compound & space group & functional & remark & mixing energy relative to Rb$_{4}$AuI$_{2}$Cl and Cs$_{4}$AuI$_{2}$Cl in the P2/m structure [meV/atom] \\
\hline
Cs3RbAuI2Cl & Pm & AM05 & doubtful: it includes the strain energy of another functional's geometry & 3.014 \\